Calculated properties

Lead on a ruthenium site at a coherent twin boundary (CTB) on (10-11) in hexagonal ruthenium (Ru) (P63/mmc, hexagonal) was studied in r2SCAN (remark: not checked against measurements), where its segregation energy E_seg at the fault-plane site with the smaller atomic volume, negative if segregation is favourable equals -0.087 eV and its segregation energy at the lowest-energy site near the fault (negative = bound) equals -0.293 eV.

thermal ALD of Ir on Ir(211) from Ir(CH2CHCH2)(CO)3, then N2H4 (doses: 10 Pa for 2 s then 100 Pa for 10 s, with 5 s purges) was studied in a mean-field microkinetic model on r2SCAN+rVV10//rev-vdW-DF2 (worse than guessing on published processes) (remark: this model missed its lab check; every site acts as a step edge in the model; the precursor already loosens a ligand as it lands; the model has no sink for the precursor's carbon, so any that stays limits growth; self-limited growth, with solid C favoured; growth that counts as self-limited may still rise with the dose), where its net Ir atom uptake per ALD cycle at 100 °C equals 8.2 atoms/nm².

gaseous C2H4 (name: ethylene) was studied in binary-encounter-Bethe (BEB) theory on Hartree-Fock orbitals with an ωB97M-V threshold, where its peak value of the total electron ionisation cross-section Q_ion equals 5.14 Å².

Co at the coincidence interface of Ru(0001) with Ti-terminated TiN(111) (most stable site, one solute atom per 1.01 nm², matched at 16:13 surface cells, rotated by 13.9°, TiN strained by 0.3% and 0.3%) was studied in r2SCAN (remark: an idealized interface, with no sites tried inside the TiN), where its solute-to-nearest-Ti distance for the Co solute equals 2.40 angstrom, its solute-to-nearest-Ru distance for the Co solute equals 2.51 angstrom, its Bader partial charge of the Co impurity atom equals -0.10 e, its Hirshfeld spin moment of the Co solute equals 1.47 Bohr magnetons and its atomic volume of the Co solute (Voronoi) equals 13.4 Å3.

the oxygen–neon neutral-atom pair in isolation (lowest unrestricted SCF solution located) was studied in scalar-relativistic r2SCAN, where its ⟨S**2⟩ at r = 0.7 Å equals 0.00, its ⟨S**2⟩ at r = 0.8 Å equals 0.00, its ⟨S**2⟩ at r = 0.9 Å equals 0.00, its ⟨S**2⟩ at r = 1 Å equals 0.00, its ⟨S**2⟩ at r = 1.1 Å equals 0.00 and its ⟨S**2⟩ at r = 1.2 Å equals 0.00.

Within DD-PBE0 on HSE06 geometries, H_{i}-P_{N} in wurtzite gallium nitride (charge 0, spin 1/2, about Cs symmetry, nucleus: P with 1 H at 1.69 Å and 4 Ga at 2.22 to 2.27 Å, part of the defect, 1.69 Å from the atom with the most spin) (remark: this charge is never the stable one) is found to have a local spin population from Voronoi analysis of 0.156 electrons.

the gas-phase reaction MoH2Cp2 + Si(OH)(NH2)3 → MoH2(OSi(NH2)3)Cp + CpH (second reactant: a molecular model of a silanol on nitride; surface modeled: silicon nitride) was studied in ωB97X-D3(BJ), where its 298 K reaction entropy at 1 bar equals 13.4 J/(mol K) and its ZPE contribution to the enthalpy of reaction equals -6.1 kJ mol⁻¹.

Within transition-state theory on rev-vdW-DF2//r2SCAN+rVV10, the reaction [C4H9S]* + HfCl4 → Cl* + [C4H9S]HfCl3 at a full inhibitor layer of butanethiol (bound by BuSH → C4H9S* + ½ H2; 5.4 per nm²), less one molecule per cell, on clean (111) surface of platinum (1.67 nm² periodic slab, gas held at 10 Pa) (remark: not checked against measurements; no saddle was found; the products lie above the transition state; with estimated vibrations) is found to have a log10 of the reaction probability at 250 °C of -6.6.

Y-substituted wurtzite AlN (33.3% cation-site substitution) ((0001) monodomain film, in-plane biaxial strain 0%, a single quasi-random Al32Y16N48 configuration) was studied in r2SCAN+rVV10 (remark: this method missed its lab check), where its d33,f along the film normal equals 9.25 pm/V.

A Fe_{i} center in beta-silicon nitride (P63/m, hexagonal) (charge 0, spin 1, about S6 symmetry, nucleus: Si with 4 N at 1.73 to 1.74 Å, 5.76 Å from the atom with the most spin, mean of 6 alike) was studied in DD-PBE0 on HSE06 geometries (remark: the isotropic part lacks core polarization), where its isotropic hyperfine constant a(²⁹Si) equals 0.39 MHz and its axial spin-dipolar term b of the ²⁹Si A-tensor (A∥ = a_iso + 2b) equals -0.09 MHz.

The ligand transfer Cl* + CH3COOH → CH3COO* + HCl, which hands CH3COO to a top Hf atom (originally bonded to 4 O and 3 Cl) on chlorinated monoclinic HfO2(-111), with 9.2 Cl per nm² (1.31 nm² cell) was studied in transition-state theory on RPBE//r2SCAN+rVV10 (remark: r2SCAN+rVV10 missed its lab check on barriers; includes the strain of a crowded layer), where its log10 r (r in s⁻¹ per free site) from the gas phase at 1 Torr, 150 °C equals -13.7, its log10 r (r in s⁻¹ per free site) from the gas phase at 1 Torr, 250 °C equals -11.1 and its log10 r (r in s⁻¹ per free site) from the gas phase at 1 Torr, 350 °C equals -9.3.

oxygen vacancy in W(110)/amorphous Al2O3/W(110) capacitor stack (within the amorphous Al2O3 layer, d = 3.7 Å from the electrode's outermost plane, interface 1, 3 Al neighbours, 8.8×10¹³ cm^-2) was studied in r2SCAN (remark: one site in one model; not checked against measurements), where its defect formation energy at the electrode Fermi level, referenced to O2 molecules equals 6.59 eV and its energy cost of moving oxygen from this site to an interstitial site deep in the electrode (negative when favourable) equals 6.89 eV.

Within PBE0-D3(BJ), gaseous ZnMe(hfac) (hfac: hexafluoroacetylacetonato) is found to have a magnitude of the dipole moment of 0.31 D, an E_HOMO of -8.22 eV, a calculated HOMO-LUMO energy gap of 5.26 eV, a ZPE of 270.1 kJ mol⁻¹, an entropy at 298 K and standard pressure of 536 J/(mol K) and a harmonic wavenumber of the strongest infrared band of 1241 1/cm.

An O atom (bonded to 2 In and 2 Zn; 3.22 Å from the defect) at an O vacancy holding two H (charge 0; as two H on metals; the missing O was bonded to 2 In, 1 Ga and 1 Zn; nearest metals Zn at 2.0 Å, Ga at 2.4 Å, In at 2.5 Å, In at 2.5 Å and Ga at 3.3 Å) in underdense amorphous InGaZnO4 of density 4.75 g/cm³ was studied in HSE06 on r2SCAN geometries (remark: such values missed their lab check; a learned potential made the glass), where its oxygen-17 quadrupolar coupling C_Q equals 2.60 MHz.

LaIrSi (P213) (r2SCAN structure) was studied in r2SCAN, where its ballistic-limit conductance per cross-sectional area, current crossing the (001) plane equals 0.212 ×10¹⁵ S/m², its ballistic-limit conductance per cross-sectional area, current crossing the (110) plane equals 0.224 ×10¹⁵ S/m² and its ballistic-limit conductance per cross-sectional area, current crossing the (111) plane equals 0.233 ×10¹⁵ S/m².

Within PBEsol on HSE06 geometries, interstitial Cu in alpha-quartz SiO2 (P3221) (charge +2, spin 1/2, about C1 symmetry) is found to have a total spin population on the Cu atoms of 0.60 electrons, a total spin population on the O atoms of 0.40 electrons and a total spin population on the Si atoms of 0.00 electrons.

One CO molecule in amorphous SiOCN containing 11 atomic percent hydrogen (modeled as Si40O40N18C10H14) was studied in r2SCAN on r2SCAN+rVV10 geometries (remark: not checked against measurements; the glass is a bond-switching model; for the intact gas, which may also react with the glass), where its solution energy at the most stable site (relative to the free gas, negative if bound, median of 5 cells) equals -0.14 eV.

Within ωB97M-V//r2SCAN+rVV10, SiH2I2 adsorbed on hydroxylated anatase TiO2(001), with 4.7 terminal OH per nm² (coverage 0.78 per nm², intact) (remark: not checked against measurements; the real surface's reconstruction is left out; at best metastable, as a reacted form is lower in r2SCAN+rVV10) is found to have an adsorption energy (negative if bound) of -0.62 eV.

gaseous GeI (name: iodogermylidyne radical) was studied in CCSD(T)//ωB97X-D3(BJ) (remark: not checked against measurements), where its IP_vert equals 7.22 eV, its adiabatic ionization potential equals 7.18 eV and its adiabatic electron affinity equals 1.52 eV.

The reaction GeH4(g) → GeH3* + H* (dissociative adsorption; GeH3 goes to the Ge atom and H to the Si atom) at the two atoms of one dimer (bare Ge and bare Si) on clean Ge(001)-2×1 (2.56 nm² cell) was studied in rev-vdW-DF2//r2SCAN+rVV10 (remark: not checked against measurements), where its ΔE_ads before reaction (negative if bound) equals -0.34 eV and its reaction energy from separated reactants to product equals -1.63 eV.

An O atom (of a hydroxyl; neighbours Ga at 1.99 Å (which has 5 O), Ga at 2.00 Å (4 O), In at 2.44 Å (6 O); H at 0.970 Å; 0.97 Å from the defect) at interstitial H (charge +1; as a hydroxyl; nearest metals Ga at 2.5 Å, Ga at 2.6 Å, In at 2.9 Å, In at 3.3 Å and Zn at 3.5 Å) in amorphous InGaZnO_x (In/Ga/Zn molar ratio 1/3/2) was studied in HSE06 ΔSCF on r2SCAN geometries (remark: a learned potential made the glass; without the cell's charged background, about 0.2 eV higher per unit of positive charge), where its XPS chemical shift ΔEb of the O 1s level relative to its mean in the defect-free film equals 2.35 eV.

N on S's site in 2H-WS2 (P63/mmc) (in the growth that favours it most, with chemical potentials relative to the elements of -1.03 eV for N and -1.36 eV for S) was studied in r2SCAN+rVV10 with HSE06 band edges (remark: not checked against measurements), where its formation energy E_f of the defect with charge 0 for a Fermi level at the top of the valence band equals 1.52 eV, its formation energy E_f of the defect with charge -1 for a Fermi level at the top of the valence band equals 1.68 eV and its defect formation energy with EF halfway between the VBM and CBM equals 0.89 eV.

H-adatom-decorated Nb_Mo in isolated 1L 2H-MoS2 was studied in HSE06 (remark: the same atoms are lower as another defect; such sites, shapes and spins missed their lab check), where its μ_spin, net, at charge -1 equals 1 Bohr magnetons, its distance from Nb to the nearest S atom, charge state q = -1 equals 2.43 angstrom, its Bader partial charge on the Nb atom, cell charge -1 equals 1.68 e, its distance from H to the nearest S atom, charge state q = -1 equals 1.38 angstrom, its perpendicular height of the H atom above the sheet's outermost atomic plane for q = -1 equals 1.14 angstrom and its Bader partial charge on the H atom, cell charge -1 equals 0.02 e.

Within rev-vdW-DF2, orthorhombic Ta3Br7 (Cmce, orthorhombic) (remark: not checked against measurements) is found to have a heat of formation (from solid Ta and Br₂ gas) of -1.10 eV per atom.

Within CCSD(T)//ωB97X-D3(BJ), the gas-phase electron-impact dissociative ionization RuCl3(NH2) + e⁻ → Cl⁺ + RuCl2(NH2) + 2e⁻ (remark: not checked against measurements; some of this molecule's thresholds have a large triples correction) is found to have a reaction threshold energy from thermochemistry at 0 K of 15.58 eV.

Within HSE06 ΔSCF on r2SCAN geometries, N on C's site next to interstitial H in 4H-SiC (P63mc) (4H polytype, charge 0, on the C site with 4 Si at 1.89 Å, atom: N with 4 Si at 1.84 to 1.93 Å, part of the defect) (remark: such values missed their lab check) is found to have a N 1s core-level shift with respect to N_C in the +1 charge state of -0.83 eV.

interstitial H in amorphous In-Ga-Zn-O with an In:Ga:Zn atomic ratio of 2:3:1 (mean over samples) was studied in DD-PBE0 (remark: a learned potential made the glass; not checked against measurements), where its energy below the CB edge at which the formation energies of the most stable +1 site and the most stable -1 site cross (hydride only for charge -1) equals -0.37 eV.

the second intermediate in the aqueous cleavage of the Ge-O bond of GeCl3-OGeH3 (a cluster model of GeO2) by F⁻ (3 further explicit waters, etchant at 1 mol/L, associative path; at this point: adduct) was studied in ωB97M-V/SMD//B3LYP-D4, where its WBI(Ge–O_leaving) equals 0.64, its IAO-derived charge of the germanium center equals 1.33 e, its IAO charge on the leaving O equals -0.92 e and its WBI of the newly formed Ge–F bond equals 0.49.

Within CCSD(T)//ωB97X-D3(BJ), the electron-induced breakup of a free Rh(NH3) molecule into atomic rhodium, the NH3⁺ cation and 2 outgoing electrons (remark: not checked against measurements; spin-contaminated; a ground state's spin is unsure; an atom's spin-orbit lowering may be too small) is found to have a reaction threshold energy from thermochemistry at 0 K of 10.97 eV.

Al/Ta co-doped tetragonal ZrO2 (P42/nmc) with 3.12% Al and 3.12% Ta on the cation sites (zero stress, one Zr30AlTaO64 special quasirandom structure (SQS)) was studied in HSE06 on r2SCAN+rVV10 geometries (remark: not checked against measurements), where its highest occupied level relative to that of the polar Pca2_1 phase, aligned at the anions equals -0.18 eV and its E_CBM − E_CBM(polar Pca21 phase), aligned at the anions equals 0.12 eV.

A Zn atom (bonded to 4 O at 1.90 to 2.02 Å) in amorphous InGaZnO_x (In/Ga/Zn molar ratio 4/2/3) (pristine, quenched model 5) was studied in r2SCAN with semicore states (remark: such values missed their lab check; a learned potential made the glass), where its C_Q(⁶⁷Zn) equals -15.8 MHz.

MoOCl4 adsorbed on a full inhibitor layer of bis(dimethylamino)dimethylsilane (bound by SiMe2(NMe2)2 + H* → SiC4H12N* + C2H7N; 1.8 per nm²), less one molecule per cell, on a-Al2O3 with an OH site density of 7.2 sites/nm² (surface cell area 1.11 nm²) was studied in r2SCAN+rVV10 (remark: one patch of a glass that a learned potential made; the slab has a lower form), where its nearest-neighbour distance from the molecule's Cl to surface H equals 2.28 angstrom, its nearest-neighbour distance from the molecule's O to surface Al equals 2.00 angstrom, its elevation of the precursor's Mo above the highest non-hydrogen atom of the undisturbed layer equals -0.6 angstrom and its sum of the Bader net atomic charges over the adsorbed molecule equals -0.78 e.